Compound & Symmetry & Case & Theory & Remark & Result \\
\hline
W$_2$CuYO$_8$ & P2/c & start: r²SCAN, carriers: electrons & G₀W₀@r2SCAN & - & minimum eigenvalue of the G0W0 electron effective mass tensor 1.78 m₀; largest principal electron effective mass (G₀W₀) 7.74 m₀; assured m*$_{DOS}$,e (G₀W₀) 3.04 m₀; G0W0 Fermi surface complexity factor for electrons 1.8; assured n-type complexity factor calculated with G0W0 1.7 \\
Sn$_3$Pd$_4$ & I4/mmm & (110) surface & the study of adsorption in HSE06 (starting from r2SCAN's structures) & - & adsorption energy E$_{ads}$ of H at the HSE06 level 0.05 eV; CO adsorption energy (HSE06) -0.517 eV; HSE06-calculated ΔE_H* − ΔE_CO* 0.57 eV \\
ZrCa$_{35}$N$_{12}$Te$_{18}$ & P1 & - & r2SCAN+rVV10 & the magnetic order is undecided & max. atomic moment 0.36 Bohr magnetons; saturation magnetization 0.00 T; energy of the lowest non-ferromagnetic order relative to the ferromagnetic state -1 meV per magnetic atom \\
olivine MnMgGeO$_4$ & - & - & r2SCAN+U & - & formation energy -2.33 eV per atom \\
CuBiSb$_{14}$Te$_{24}$ & Cm & - & r2SCAN+rVV10 & - & V/N 32.4 A^3/atom \\
GaN$_3$H$_9$F$_3$ & P2$_1$/c & - & r2SCAN+rVV10 & - & total magnetic moment per atom 0.00 μB per atom \\
ordered Mg$_{0.75}$Cd$_{0.25}$S & P$\bar{4}$3m & Cr substitutional on Mg (Cr$_{\mathrm{Mg}}$) & r2SCAN, against HSE06's band edges & - & defect donor level below the conduction band edge 2.11 eV; depth of the deepest chromium defect level 1.66 eV; acceptor energy level E$_A$ measured from the top of the valence band 3.26 eV \\
Ag$_2$Sr & Imma & - & PBEsol & - & formation energy -0.27 eV per atom \\
MoSn$_7$Zn$_8$Cu$_{16}$S$_{32}$ & I$\bar{4}$ & - & r2SCAN & - & V/N 19.7 A^3/atom \\
MoScSr$_2$O$_6$ & P2$_1$/c & - & r2SCAN & - & formation energy -3.10 eV per atom \\
In$_6$Ni$_4$Y & P$\bar{6}$m2 & (20$\bar{2}$1) surface, treated as non-magnetic & r2SCAN & - & surface energy per unit area 0.96 J m-2 \\
NbMnCl$_6$ & P$\bar{3}$1c & - & r2SCAN+U+rVV10 & - & density ρ 2.97 g/cm3; energy relative to competing phases 42 meV atom⁻¹ \\